Computed values

With HSE, we obtain for the C-site vacancy in the interface region of SiO₂ on a 4H-SiC(11̄00) substrate (4-fold Si-coordinated site in 4H-SiC, 3.7 Å away from interface 1) (remark: one site in one model; this method missed its lab check) a position of the +2/+1 charge transition level relative to the valence-band maximum of 4H-SiC of 1.32 eV, a +2/+1 transition level below the CBM of 4H-SiC of 1.81 eV, an ε(+2/+1) − E_VBM, a-SiO₂ of 3.48 eV, a (+2/+1) charge transition level below the CBM of amorphous SiO₂ of 3.99 eV, a position of the +1/0 charge transition level relative to the valence-band maximum of 4H-SiC of 1.61 eV and a +1/0 transition level below the CBM of 4H-SiC of 1.53 eV.